Simulation summary

r²SCAN with HSE06 band edges predicts that a native niobium interstitial in B-diniobium pentoxide (space group C2/c) (remark: further charges may be stable) has a unpaired electrons (charge +4) of 1.